CaBi2S3Br2 (R-3m, #166)
functional: r2SCAN+rVV10
atomic volume: 28.3 Å3/atom